DFT results

formula  space group  case  functional  remark  electron effective mass [electron masses]  experiment
Li₂NbVF₆  R3, no. 146  +3.38% shear strain between [0001] and [11-20]  PBEsol  doubtful  2.23  -
LaBiAl₂O₆  R32, no. 155  -  PBE  -  0.33  -
NaBiO₃  R3c, no. 161  -  r2SCAN  -  0.66  -
ordered WS₁.₅Se₀.₅  P3m1, no. 156  +3% uniaxial strain along [11-20]  PBE  -  0.42  -
W2Mo2S5Te3  Cm  -  PBE+D3(BJ)  doubtful  0.63  -
Ba₂ZrPbO₆  P4/mmm, no. 123  +2% uniaxial strain along [001]  r2SCAN  -  0.21  -
Pb₃Zr₂S₇  I4/mmm, no. 139  -  PBEsol  doubtful: the gap is so narrow that the bands may be inverted  0.28  -
NaBiSSe  R3m, no. 160  -  revPBE+D3(BJ)  -  0.21  -
WMo3S8  Imm2  +2% biaxial strain in the (010) plane, other dimensions held  vdW-DF-C09  -  0.62  -
CsRbClI  P4mm, no. 99  -  PBEsol  -  0.38  -
HfSnO₄  P4̄m2, no. 115  at 3 GPa  LDA  -  0.31  -
Bi₂Te₃  R3̄m, no. 166  -1.5% biaxial strain in the (0001) plane  PBE+D3(BJ)  -  0.09  unstrained Bi2Te3 (tetradymite, R-3m): electron mass 0.58 m_e (density-of-states)
Mg₂Cd₂SSeTe₂  Pmm2, no. 25  +0.5% biaxial strain in the (001) plane  PBEsol  -  0.14  -
SnF₄  I4/mmm, no. 139  +1.6% biaxial strain in the (001) plane, other dimensions held  rev-vdW-DF2  -  0.59  -
Pb2SnTiO6  R3m  -  PBE  doubtful  0.97  -
ZrGeSi₂O₈  C2/m, no. 12  at 4 GPa  r2SCAN  -  1.12  -
K₂WO₄  C2/m, no. 12  at 3 GPa  PBE  -  0.60  -
MgCdW2O8  P2  -  PBE  -  2.41  -
ordered AlP₀.₈As₀.₂  Cm, no. 8  -  AM05  doubtful  0.32  -
Sc₅BN₆  R32, no. 155  -  r2SCAN+rVV10  -  1.02  -
LuBiAl₂O₆  R3, no. 146  -  mBJ  -  0.50  -
Ta₂O₅  Cm, no. 8  +4.5% shear strain between [100] and [010]  PBEsol  -  2.31  -
Bi₂ScIn₃N₆  C2, no. 5  -  r2SCAN  -  0.28  -
Al4As3Sb  Cm  +1.5% biaxial strain in the (010) plane  LDA  doubtful  0.34  -